Computed values

| compound | case | method | remark | result |
|---|---|---|---|---|
| clean α-Al$_2$O$_3$(0001) surface | O atom (in C3H9OSi; bonded to C and Si, and to Al of the surface) of reacted SiMe3(OMe) (split into C3H9OSi (on Al and O) and CH3 (on Al)), 0.73 nm⁻² coverage | r²SCAN on r²SCAN+rVV10 geometries | other products may be lower | Bader charge on O in the ground state -1.44 e; atoms-in-molecules (AIM) charge on O with the core vacancy present and its charge counted -0.84 e; adsorbate's uptake of Bader electrons in response to core ionisation (overstates the charge transfer) 0.13 |
| hydroxylated monoclinic HfO2(-111), with 2.3 terminal OH and 2.3 bridging OH per nm² | surface O atom (bonded to 2 Hf, and to Hf of the adsorbate; 0.7 Å below the adsorbate-free surface's top heavy atom) beside the adsorbed product of the step O-H* + O-Hf(NEtMe)3* → (O)2Hf(NEtMe)2* + HNEtMe (earlier: Hf(NEtMe)4 binds at O-H and loses NEtMe as HNEtMe), coverage 0.76 per nm² | r²SCAN on r²SCAN+rVV10 geometries | the product may have lower forms | Bader charge on O in the ground state -1.31 e; atoms-in-molecules (AIM) charge on O with the core vacancy present and its charge counted -0.79 e |
| a-SiO$_2$ functionalized with OH at 4.1 groups/nm² | O atom (in a molecule with no bond to the surface; bonded to H and C; donating an H bond to O) of intact adsorbed EtCOOH, 0.69 nm⁻² coverage | r²SCAN on r²SCAN+rVV10 geometries | one small patch, and a learned potential made the glass; the surface is metastable, as it has a lower form | Bader charge on O in the ground state -1.26 e; atoms-in-molecules (AIM) charge on O with the core vacancy present and its charge counted -0.80 e; adsorbate's uptake of Bader electrons in response to core ionisation (overstates the charge transfer) 0.09 |
| a-InGaZnO$_4$ functionalized with OH at 6.9 groups/nm² | surface O atom (bonded to Zn and Ga, and to Ta of the adsorbate; 0.2 Å below the adsorbate-free surface's top heavy atom) beside reacted Ta(NMe2)5 (turned into C10H31N5Ta (with H from the slab, on Ga and O)), 0.86 nm⁻² coverage | r²SCAN on r²SCAN+rVV10 geometries | one small patch, and a learned potential made the glass; the surface is metastable, as it has a lower form; other products may be lower | Bader charge on O in the ground state -1.25 e; atoms-in-molecules (AIM) charge on O with the core vacancy present and its charge counted -0.79 e |
| zinc oxide (ZnO) | point defect $\mathrm{F_{O}}$, charge +1, atom: O with 4 Zn at 1.93 to 1.99 Å, 3.2 Å from the defect | r²SCAN | - | ground-state Bader charge of O -1.27 e; Bader charge difference Δq of O (defective minus pristine crystal) 0.00 e |
| baddeleyite (ZrO$_2$) | ($\mathrm{O_{i}}$ + $\mathrm{Si_{Zr}}$) complex, O site (3 × Zr, 2.05–2.16 Å), q = -2 | r²SCAN | - | QTAIM charge of a single O atom 2.5 Å away from the defect centre -1.28 e; QTAIM charge of a single Zr atom 2.5 Å away from the defect centre 2.67 e; QTAIM charge of a single O atom 2.8 Å away from the defect centre -1.34 e; QTAIM charge of a single O atom 3.2 Å away from the defect centre -1.36 e; QTAIM charge of a single O atom 3.3 Å away from the defect centre -1.30 e; QTAIM charge of a single O atom 3.8 Å away from the defect centre -1.30 e |
| magnesium oxide (MgO) | point defect $\mathrm{V_{O}}$, charge +2, atom: O with 6 Mg at 2.06 to 2.19 Å, 2.9 Å from the defect | r²SCAN | - | ground-state Bader charge of O -1.67 e; Bader charge difference Δq of O (defective minus pristine crystal) 0.00 e |
| Ti$_3$AlC(001)/a-HfO$_2$/Ti$_3$AlC(001) stack | O atom (bonded to 3 Hf at 1.97 to 2.08 Å; 4.1 Å into the amorphous HfO2 from the electrode's outer plane) in a stack | r²SCAN | one small model of the interface; the stack's own moments are left out | Bader charge on O in the ground state -1.28 e; increase in electron population on the core-hole atom from states within about 1 eV of the Fermi energy 0.00 |